Relaxed structures from a DFT study of the aqueous cleavage of the Si-O bond of Si(OH)3-OSi(OSiH3)3 (a cluster model of SiO2) by acid hydrolysis with H3O⁺; 3 further explicit waters

They can include metastable forms and fragments. Learned potentials proposed many of the starting structures.

The reactants' complex (21 H, 11 O and 5 Si atoms, charge +1, singlet), relaxed in B3LYP-D4 in a continuum of water:
37
pbc="F F F"
O 1.175 -2.145 -3.267
Si 0.956 -0.81 -2.362
O 2.26 0.151 -2.378
O -0.286 0.018 -3.045
O 0.595 -1.219 -0.827
Si -0.115 -1.026 0.607
O -1.438 -0.084 0.464
Si -2.934 -0.134 -0.271
O -0.535 -2.456 1.217
Si -0.476 -4.106 1.158
O 0.921 -0.273 1.613
Si 1.182 -0.171 3.259
O -0.76 2.63 -2.289
O -0.895 2.401 1.791
O 0.568 3.145 -0.178
O 2.538 1.444 -0.003
H 1.824 -2.81 -2.99
H 2.468 0.656 -1.554
H -1.112 -0.444 -3.26
H -3.902 -0.767 0.651
H -3.323 1.264 -0.553
H -2.831 -0.916 -1.524
H -1.864 -4.62 1.181
H 0.207 -4.53 -0.087
H 0.267 -4.594 2.341
H -0.121 -0.097 3.957
H 1.977 1.053 3.487
H 1.93 -1.369 3.701
H -0.03 2.9 0.621
H -1.708 2.714 -2.102
H -0.633 1.696 -2.579
H -1.688 2.942 1.935
H -1.22 1.538 1.466
H 0.038 2.919 -1.039
H 1.374 2.535 -0.131
H 2.191 0.816 0.665
H 3.4 1.748 0.325

The products' complex (21 H, 11 O and 5 Si atoms, charge +1, singlet), relaxed in B3LYP-D4 in a continuum of water:
37
pbc="F F F"
O 2.097 -1.621 -1.748
Si 3.01 -0.939 -0.563
O 4.374 -1.828 -0.48
O 2.309 -0.902 0.895
O 0.259 0.852 1.294
Si -1.239 0.231 1.113
O -1.838 -0.113 2.57
Si -1.737 -0.144 4.217
O -1.157 -1.169 0.262
Si -1.052 -2.803 0.584
O -2.167 1.268 0.304
Si -3.404 1.591 -0.741
O -0.358 -0.587 -2.381
O 3.255 0.618 -1.033
O -0.339 1.855 -2.495
O 1.28 2.45 -0.581
H 1.951 -2.581 -1.733
H 4.996 -1.683 0.25
H 1.573 -0.269 1.085
H -1.855 -1.55 4.667
H -0.436 0.42 4.648
H -2.848 0.66 4.774
H -0.346 -3.422 -0.558
H -2.417 -3.36 0.713
H -0.297 -3.009 1.84
H -3.379 0.62 -1.859
H -3.224 2.968 -1.249
H -4.69 1.485 -0.014
H -0.335 0.748 -2.468
H -0.797 -0.818 -1.535
H 0.578 1.548 0.659
H 3.707 0.793 -1.874
H 1.559 3.365 -0.417
H -0.001 2.155 -3.357
H 0.307 2.179 -1.775
H 2.097 1.919 -0.748
H 0.563 -0.927 -2.264

An intermediate (21 H, 11 O and 5 Si atoms, charge +1, singlet), relaxed in B3LYP-D4 in a continuum of water:
37
pbc="F F F"
O -2.005 -0.079 1.508
Si -1.485 0.585 0.091
O -0.602 -0.322 -0.946
O -1.8 2.166 -0.253
O 0.194 1.056 0.879
Si 1.711 0.517 0.412
O 1.812 -1.079 0.608
Si 1.181 -2.566 0.251
O 2.032 0.995 -1.09
Si 1.573 0.961 -2.679
O 2.74 1.25 1.412
Si 3.517 1.25 2.871
O 0.136 2.568 2.899
O -1.518 -2.16 -2.731
O -3.13 0.173 -0.629
O -3.667 -2.263 -1.045
H -1.338 -0.203 2.198
H -1.006 -0.918 -1.619
H -1.077 2.795 -0.12
H 2.102 -3.56 0.848
H -0.161 -2.713 0.854
H 1.119 -2.769 -1.213
H 1.372 -0.43 -3.138
H 0.347 1.763 -2.879
H 2.688 1.572 -3.439
H 2.776 0.403 3.835
H 3.58 2.646 3.356
H 4.886 0.717 2.683
H -0.76 2.644 3.265
H 0.402 3.477 2.684
H 0.158 1.696 1.699
H -1.734 -1.886 -3.636
H -0.83 -2.838 -2.825
H -3.39 -0.826 -0.752
H -3.387 0.654 -1.433
H -3.516 -2.824 -0.266
H -2.919 -2.453 -1.661
